DFT results

Formula	Symmetry	Case	Functional	Remark	Result	measured
NiPdTl12	#139	-	MACE-MPA-0 (machine-learned potential)	doubtful: the cell and its end members may not have kept one structure	excess enthalpy over a mechanical mixture of P4/mmm PdTl6 and P4/mmm NiTl6 0.764 meV atom⁻¹	-
stannite Cu2CdGeTe4	-	Ga replacing Cd (Ga_Cd), 1 of 5 replaced	r²SCAN	-	computed ε(lowest unoccupied) − ε(highest occupied) 0.000 eV	-
chalcopyrite zinc germanium phosphide	-	Ru replacing Zn (Ru_Zn), 1 of 8 replaced	r²SCAN	-	computed widest band gap in the vicinity of the Fermi level 0.412 eV; computed ε(lowest unoccupied) − ε(highest occupied) 0.000 eV	undoped ZnGeP2 (chalcopyrite, I-42d): band gap 2.2 eV (298 K)
KNa2Sb	#225	-	HSE	-	computed bandgap energy 1.48 eV	band gap 1.0 eV (cubic, p-type photocathode)
Ir4Co5	#139	-	PET-OMat-S (machine-learned potential)	-	atomic volume 12.5 Å³ per atom	-
Sr3MgIn	#15	Sn replacing In (Sn_In), 1 of 6 replaced	r²SCAN	-	density of states N(E) averaged over approximately E_F ± 0.4 eV 0.654 states/eV per atom	-
InAl4BAs6	#156	S replacing As (S_As) (site 4 of 6), 1 of 24 replaced	GGA-PBEsol	doubtful	substitution energy E_sub -0.05 eV	-
In3SnBi	C2/m	(001) surface, 10.6 Å film	HSE	-	workfunction 3.97 eV	-